Calculated properties

| Formula | Symmetry | Theory | Result |
|---|---|---|---|
| LaCu₂O₄ | #88 | DFT-r2SCAN | in-plane electron effective mass m*ab 1.8 m_0; electron effective mass along the c axis 1.0 m_0 |
| La₂Mo₂N₅ | #123 | DFT-r2SCAN | Mo–N nearest-neighbor distance 1.90 Å; La–N nearest-neighbor distance 2.65 Å |
| ScGe | Immm | DFT-r2SCAN | absorptive part of the interband relative permittivity at 3 eV 13; absorptive part of the interband relative permittivity at 5 eV 11 |
| NaUPd₆ | #123 | DFT-r2SCAN | total DOS at the Fermi energy calculated with SOC 0.70 per eV per atom |
| La₂CoGeO₆ | #14 | r2SCAN+U | slope of ln(magnetic moment) vs. ln(volume) 0.02; bulk modulus B 164 GPa |
| CuPtWO₆ | #7 | DFT-r2SCAN | cohesion energy calculated with SO coupling 5.09 eV per atom |
| ordered Ba₀.₂₅Sr₀.₇₅CoO₃ | #1 | r2SCAN+U | shear modulus 42.8 GPa; elastic modulus 110 GPa; ν 0.29; mass density 5.49 g/cm^3; bulk modulus B 86.7 GPa; A^U 1.6 |
| Ag2ZnSiTe4 | I-42m | r2SCAN+rVV10 | electron DOS mass mde 0.11 m_0; NC (300 K) 8.9e+17 per cm³; gap to the next-higher conduction band 1.11 eV; effective mass of holes 0.48 m_0; valence-band density-of-states effective mass 1.1 m_0; effective density of states in the valence band at 300 K 3.1e+19 per cm³ |
| La₂BiCuSe₅ | #36 | DFT-HSE06 | calculated direct band gap 1.20 eV; calculated energy gap including spin-orbit interaction 0.52 eV; calculated Eg^dir (with SOC) 0.55 eV |
| BaSrCa₂Ni | #123 | DFT-r2SCAN | magnetization 0.030 T; Fermi-level spin polarization -42 % |
| Ca₄MgCu | #216 | DFT-r2SCAN | volume per atom 32 Å3/atom |
| Ag₂CuRhCl₆ | #1 | r2SCAN+rVV10 | enthalpy of formation -0.8 eV per atom |
| CdB₁₂H₁₂ | #9 | r2SCAN+rVV10 shifted to the HSE06 gap | direct optical absorption onset E_onset at 1 μm⁻¹ 4.79 eV; calculated absorption threshold measured from the band-gap energy 0.16 eV; direct optical absorption onset E_onset at 10 μm⁻¹ 5.07 eV; direct-transition absorption coefficient α(589 nm) 0.00 per μm; ideal solar cell efficiency η (thickness L = 0.5 μm, direct absorption) 0.0 % |
| Am₂O₂Br | #12 | DFT-r2SCAN | 6d-projected local density of states at the Fermi level per eV per americium atom 0.062; 5f-projected local density of states at the Fermi level per eV per americium atom 1.13; 2p-projected local density of states at the Fermi level per eV per oxygen atom 0.072; 4p-projected local density of states at the Fermi level per eV per bromine atom 0.026 |
| Y₂Sc₂Sn₂O | #139 | DFT-r2SCAN | ρλ figure of merit along the worst transport axis 35.1 ×10⁻¹⁶ Ω m²; current spin polarisation P 41 % |
| C₃₂H₃₄N₄O₂ | #2 | DFT-HSE06 | size of the largest magnetic moment inside any oxygen atomic sphere 0.27 Bohr magnetons; size of the largest magnetic moment inside any nitrogen atomic sphere 0.24 Bohr magnetons |
| La6Sb5P | C2/m | r2SCAN+rVV10 | enthalpy of formation -1.5 eV per atom |
| C₁₂H₈CuN₂O₄ | #9 | r2SCAN+rVV10 | per-atom electron population of the occupied C(2p) states 2.6; carbon 2p band centre (filled states only, valence band top at zero) -5.49 eV; per-atom electron population of the occupied O(2p) states 4.7; oxygen 2p band centre (filled states only, valence band top at zero) -3.52 eV |
| CaIn3Bi2 | C2/c | r2SCAN+rVV10 | plasma frequency 3.94 eV; r.m.s. Fermi speed 7.28 ×10⁵ m/s; ρ0λ product 25.3 ×10⁻¹⁶ Ω m²; lowest Drude plasma frequency 3.49 eV; maximum plasma energy ħω_p 4.46 eV; product of resistivity and electron mean free path along the most favourable axis 21.0 ×10⁻¹⁶ Ω m² |
| Rb₂KYBr₆ | #14 | r2SCAN with spin–orbit coupling | SOC-induced valence-band spin splitting 0.00 meV; VB spin-splitting coefficient α 0.00 eV Å; spin splitting of the conduction band 0.00 meV; spin-splitting coefficient α for conduction electrons 0.00 eV Å |
| TlPbHgCl₅ | #15 | r2SCAN+rVV10 | per-atom electron population of the occupied Tl(6s) states 2.0; thallium 6s band centre (filled states only, valence band top at zero) -2.97 eV; per-atom electron population of the occupied Tl(6p) states 0.7; per-atom electron population of the occupied Pb(6s) states 2.0; lead 6s band centre (filled states only, valence band top at zero) -5.83 eV; per-atom electron population of the occupied Pb(6p) states 1.2 |
| CaPd₂Ga₃ | #191 | DFT-r2SCAN | Pd–Ga nearest-neighbor distance 2.57 Å; Ca–Pd nearest-neighbor distance 2.97 Å |
| Sc₂TiRh₅B₂ | #127 | DFT-r2SCAN | volume per atom 13 Å3/atom |
| Ag3Zn6Al | P21/m | DFT-r2SCAN | aluminum electric field gradient (Vzz) -0.67 ×10²¹ V/m²; electric field gradient asymmetry η at the aluminum nucleus 0.67; magnitude of the Al quadrupole coupling constant 2.37 MHz; highest-frequency Al NQR line 0.661 MHz |